First-principles data

CdZnO2 (Cmc21), (010) surface, 19.0 Å film | HSEsol | theoretical lowest direct band-gap energy E_dir 1.091 eV
Sn4Ge4Se5Te3 (Pm), atomically thin sheet, 2 layers | HSE06 (remark: doubtful: the cells may differ in a second way, such as a distortion that only some of them made, so their differences needn't come from the stated change) | theoretical lowest direct band-gap energy E_dir 0.636 eV
Zn3Hg2S4Se (Cm), (010) surface, 7.9 Å film | vdW-DF-cx | theoretical lowest direct band-gap energy E_dir 1.771 eV
TiCl2 (R3m), atomically thin sheet, 4 layers | TASK | theoretical lowest direct band-gap energy E_dir 1.133 eV
SnTeS4 (Pmn21) | PBEsol+D3(BJ) | theoretical lowest direct band-gap energy E_dir 1.042 eV
Cs2AgAuTe2 (P-6m2), (11-20) surface, 7.1 Å film | HSE06 | theoretical lowest direct band-gap energy E_dir 2.377 eV
ZnGeN2 (I-42d) | PBEsol | theoretical lowest direct band-gap energy E_dir 1.601 eV; vs measured: ZnGeN2 (orthorhombic, Pna21): band gap 3.3 eV
Cs4BeP2 (R-3m) | PBEsol+D3(BJ) | theoretical lowest direct band-gap energy E_dir 1.290 eV